Relaxed structures from a DFT study of the aqueous cleavage of the Si-N bond of Si(CH3)(NH2)2-NHSiH3 (a cluster model of SiCN) by water (helped by H3PO4); 3 further explicit waters

They can include metastable forms and fragments. Learned potentials proposed many of the starting structures.

A reactant or product on its own (1 C, 8 H, 2 N, 1 O and 1 Si atoms, singlet), relaxed in B3LYP-D4 in a continuum of water:
13
pbc="F F F"
C 1.331 0.795 -0.6
Si -0.347 -0.006 -0.591
N -0.929 0.428 1.183
N -0.138 -1.708 -0.572
O -1.49 0.532 -1.524
H 1.81 0.671 -1.585
H 1.255 1.874 -0.39
H 1.993 0.344 0.159
H -1.844 0.007 1.383
H -1.039 1.44 1.317
H -0.939 -2.333 -0.64
H 0.623 -2.143 -0.053
H -0.287 0.099 1.914
